DFT results

At the r2SCAN with half a core hole level, an O atom (neighbours Ga at 1.89 Å (which has 4 O), In at 2.12 Å (3 O), In at 2.15 Å (5 O); 3.39 Å from the defect) at an O vacancy (charge 0; the missing O was bonded to 2 In and 2 Zn; nearest metals In at 1.5 Å, Zn at 2.3 Å, In at 2.3 Å, Zn at 3.3 Å and Ga at 3.4 Å) in reduced-density amorphous InGaZnO4 (ρ = 5.24 g cm⁻³) (1 eV broadening applied, energy calibrant: measured ZnO peak) (remark: such values missed their lab check; a learned potential made the glass) shows an oxygen K-edge XAS onset (0.25 Mb cross-section threshold) of 530.92 eV, a centre of gravity of the oxygen K-edge X-ray absorption spectrum over 528–548 eV of 538.26 eV, an energy position of peak 1 of 3 in the O K-edge X-ray absorption near-edge structure of 533.2 eV, a position of the 2nd of 3 oxygen K-edge absorption peaks of 536.8 eV and an O K-edge XANES peak position (peak 3 of 3) of 542.0 eV.
According to r2SCAN with a full core hole, a hydroxyl's O at interstitial H (charge +1) in a-In–Ga–Zn–O with cation ratio In:Ga:Zn = 4:1:1 (remark: such values missed their lab check; a learned potential made the glass; some sites aren't minima in HSE06; some sites include a lasting rearrangement of the glass) has a 16-site average of the O K-shell photoabsorption threshold E_th (0.25 Mb crossing, 1 eV smearing, calibrated to the experimental ZnO peak position) of 533.27 eV, an O K-edge XANES onset energy (minimum across 16 sites, 0.25 Mb cross-section criterion, 1 eV broadening, energy scale aligned with the measured ZnO peak) of 532.78 eV, a maximum O K-edge absorption onset over 16 sites (cross-section threshold 0.25 Mb, 1 eV broadening, calibrated to the measured ZnO peak) of 534.05 eV, a spread (1 s.d.) of the X-ray absorption onset at the oxygen K edge among 16 sites of 0.33 eV, an onset energy E_onset of the O K absorption edge at 0.25 Mb (average of the 3 sites with a first coordination shell of 2 In, 1 eV broadening, calibrated against the measured ZnO peak) of 532.95 eV and an average O K-edge XAS onset for the 5 atoms with 2 In and 1 Zn nearest neighbors (σ_abs = 0.25 Mb, 1 eV broadening, calibrated against the measured peak of ZnO) of 533.22 eV.
According to LAK with a full core hole on r2SCAN geometries, an O atom (neighbours Ga at 1.80 Å (which has 4 O), In at 2.05 Å (6 O), In at 2.26 Å (5 O)) in amorphous In-Ga-Zn oxide (In:Ga:Zn = 1:2:1) (defect-free, quenched sample 4, 1 eV broadening, energy scale calibrated to ZnO's measured peak) (remark: such values missed their lab check; a learned potential made the glass) has an oxygen K-edge XAS onset (0.25 Mb cross-section threshold) of 531.80 eV, a centre of gravity of the oxygen K-edge X-ray absorption spectrum over 528–548 eV of 538.24 eV, an energy position of peak 1 of 2 in the O K-edge X-ray absorption near-edge structure of 535.1 eV and a position of the 2nd of 2 oxygen K-edge absorption peaks of 537.7 eV.
According to r2SCAN with a full core hole, an O atom (of a hydroxyl; neighbours In at 2.18 Å (which has 5 O), In at 2.20 Å (6 O), In at 2.25 Å (5 O); H at 0.972 Å; 0.97 Å from the defect) at interstitial H (charge +1; as a hydroxyl; nearest metals In at 2.6 Å, In at 2.6 Å, In at 2.7 Å, In at 3.1 Å and In at 3.3 Å) in In2O3 with an amorphous structure (1 eV broadening applied, energy calibrant: measured ZnO peak) (remark: such values missed their lab check; a learned potential made the glass) has an oxygen K-edge XAS onset (0.25 Mb cross-section threshold) of 533.76 eV, a centre of gravity of the oxygen K-edge X-ray absorption spectrum over 528–548 eV of 539.21 eV, an energy position of peak 1 of 3 in the O K-edge X-ray absorption near-edge structure of 535.4 eV, a position of the 2nd of 3 oxygen K-edge absorption peaks of 539.2 eV and an O K-edge XANES peak position (peak 3 of 3) of 546.7 eV.
According to r2SCAN with half a core hole, an O atom (neighbours Zn at 1.92 Å (which has 4 O), Zn at 1.94 Å (4 O), Zn at 1.96 Å (4 O), In at 2.17 Å (6 O); 2.98 Å from the defect) at an O vacancy (charge 0; the missing O was bonded to 2 In and 2 Zn; nearest metals In at 1.7 Å, Zn at 2.1 Å, In at 2.2 Å, Zn at 2.6 Å and Ga at 3.2 Å) in a-In–Ga–Zn–O with cation ratio In:Ga:Zn = 3:1:1 (1 eV broadening applied, energy calibrant: measured ZnO peak) (remark: such values missed their lab check; a learned potential made the glass) has an oxygen K-edge XAS onset (0.25 Mb cross-section threshold) of 532.10 eV, a centre of gravity of the oxygen K-edge X-ray absorption spectrum over 528–548 eV of 538.86 eV, an energy position of peak 1 of 2 in the O K-edge X-ray absorption near-edge structure of 535.5 eV and a position of the 2nd of 2 oxygen K-edge absorption peaks of 544.0 eV.
According to LAK with a full core hole on r2SCAN geometries, an O atom (neighbours Zn at 1.91 Å (which has 4 O), Zn at 1.93 Å (4 O), In at 2.09 Å (6 O)) in amorphous In-Ga-Zn oxide (In:Ga:Zn = 1:1:2) (defect-free, quenched sample 3, 1 eV broadening, energy scale calibrated to ZnO's measured peak) (remark: such values missed their lab check; a learned potential made the glass) has an oxygen K-edge XAS onset (0.25 Mb cross-section threshold) of 531.80 eV, a centre of gravity of the oxygen K-edge X-ray absorption spectrum over 528–548 eV of 538.02 eV, an energy position of peak 1 of 2 in the O K-edge X-ray absorption near-edge structure of 534.2 eV and a position of the 2nd of 2 oxygen K-edge absorption peaks of 537.3 eV.
According to LAK with a full core hole on r2SCAN geometries, an O atom (neighbours Zn at 1.90 Å (which has 4 O), Zn at 2.04 Å (4 O), In at 2.14 Å (5 O), In at 2.19 Å (6 O)) in amorphous In-Zn oxide (In:Zn = 1:3) (defect-free, quenched sample 2, 1 eV broadening, energy scale calibrated to ZnO's measured peak) (remark: such values missed their lab check; a learned potential made the glass) has an oxygen K-edge XAS onset (0.25 Mb cross-section threshold) of 531.82 eV, a centre of gravity of the oxygen K-edge X-ray absorption spectrum over 528–548 eV of 538.55 eV, an energy position of peak 1 of 4 in the O K-edge X-ray absorption near-edge structure of 534.1 eV, a position of the 2nd of 4 oxygen K-edge absorption peaks of 538.4 eV, an O K-edge XANES peak position (peak 3 of 4) of 542.8 eV and an O K-edge XANES peak energy (peak 4 of 4) of 546.6 eV.
According to r2SCAN with half a core hole, an O atom (neighbours In at 2.08 Å (which has 5 O), Ga at 2.11 Å (5 O), In at 2.18 Å (5 O), In at 2.25 Å (6 O)) in amorphous In-Ga-Zn oxide (In:Ga:Zn = 2:1:2) (defect-free, quenched sample 3, 1 eV broadening, energy scale calibrated to ZnO's measured peak) (remark: such values missed their lab check; a learned potential made the glass) has an oxygen K-edge XAS onset (0.25 Mb cross-section threshold) of 531.29 eV, a centre of gravity of the oxygen K-edge X-ray absorption spectrum over 528–548 eV of 538.38 eV, an energy position of peak 1 of 2 in the O K-edge X-ray absorption near-edge structure of 532.7 eV and a position of the 2nd of 2 oxygen K-edge absorption peaks of 540.0 eV.
At the r2SCAN with a full core hole level, the O atom (of those within 4 Å) whose 1s level changes most at an O vacancy (charge +2) in a-In–Ga–Zn–O with cation ratio In:Ga:Zn = 10:1:1 (remark: such values missed their lab check; a learned potential made the glass; some sites aren't minima in HSE06; some sites include a lasting rearrangement of the glass) shows a 16-site average of the O K-shell photoabsorption threshold E_th (0.25 Mb crossing, 1 eV smearing, calibrated to the experimental ZnO peak position) of 531.33 eV, an O K-edge XANES onset energy (minimum across 16 sites, 0.25 Mb cross-section criterion, 1 eV broadening, energy scale aligned with the measured ZnO peak) of 530.56 eV, a maximum O K-edge absorption onset over 16 sites (cross-section threshold 0.25 Mb, 1 eV broadening, calibrated to the measured ZnO peak) of 532.14 eV, a spread (1 s.d.) of the X-ray absorption onset at the oxygen K edge among 16 sites of 0.43 eV, an average O K-edge XAS onset for the 3 atoms with 3 In and 1 Zn nearest neighbors (σ_abs = 0.25 Mb, 1 eV broadening, calibrated against the measured peak of ZnO) of 531.32 eV and an onset energy E_onset of the O K absorption edge at 0.25 Mb (average of the 6 sites with a first coordination shell of 4 In, 1 eV broadening, calibrated against the measured ZnO peak) of 531.31 eV.
At the r2SCAN with a full core hole level, an O atom (neighbours Ga at 1.85 Å (which has 4 O), Ga at 1.95 Å (6 O), Ga at 2.00 Å (6 O)) in Ga2O3 with an amorphous structure (pristine, quenched model 2, 1 eV broadening, energies calibrated against the measured ZnO peak) (remark: such values missed their lab check; a learned potential made the glass) shows an oxygen K-edge XAS onset (0.25 Mb cross-section threshold) of 532.70 eV, a centre of gravity of the oxygen K-edge X-ray absorption spectrum over 528–548 eV of 538.68 eV, an energy position of peak 1 of 3 in the O K-edge X-ray absorption near-edge structure of 534.3 eV, a position of the 2nd of 3 oxygen K-edge absorption peaks of 537.7 eV and an O K-edge XANES peak position (peak 3 of 3) of 539.2 eV.
At the r2SCAN with a full core hole level, an O atom (neighbours Ga at 1.81 Å (which has 4 O), In at 2.12 Å (5 O), In at 2.16 Å (5 O); 3.39 Å from the defect) at an O vacancy (charge 0; the missing O was bonded to 4 In; nearest metals In at 1.9 Å, In at 2.1 Å, In at 2.3 Å, In at 3.0 Å and Ga at 3.2 Å) in amorphous In-Ga oxide (In:Ga = 3:1) (1 eV broadening, energy scale calibrated to ZnO's measured peak) (remark: such values missed their lab check; a learned potential made the glass; it may ionize in a larger cell) shows an oxygen K-edge XAS onset (0.25 Mb cross-section threshold) of 531.86 eV, a centre of gravity of the oxygen K-edge X-ray absorption spectrum over 528–548 eV of 538.55 eV, an energy position of peak 1 of 2 in the O K-edge X-ray absorption near-edge structure of 534.4 eV and a position of the 2nd of 2 oxygen K-edge absorption peaks of 536.6 eV.
At the LAK with a full core hole on r2SCAN geometries level, an O atom (neighbours Zn at 1.91 Å (which has 3 O), Ga at 1.93 Å (4 O), Zn at 1.99 Å (4 O), Zn at 2.17 Å (4 O); 2.67 Å from the defect) at an O vacancy (charge 0; the missing O was bonded to 1 Ga and 3 Zn; nearest metals Zn at 1.5 Å, Ga at 1.5 Å, Zn at 2.0 Å, Zn at 2.3 Å and Zn at 3.4 Å) in a-In–Ga–Zn–O with cation ratio In:Ga:Zn = 1:3:6 (1 eV broadening applied, energy calibrant: measured ZnO peak) (remark: such values missed their lab check; a learned potential made the glass) shows an oxygen K-edge XAS onset (0.25 Mb cross-section threshold) of 531.96 eV, a centre of gravity of the oxygen K-edge X-ray absorption spectrum over 528–548 eV of 538.56 eV, an energy position of peak 1 of 3 in the O K-edge X-ray absorption near-edge structure of 533.2 eV, a position of the 2nd of 3 oxygen K-edge absorption peaks of 535.6 eV and an O K-edge XANES peak position (peak 3 of 3) of 541.4 eV.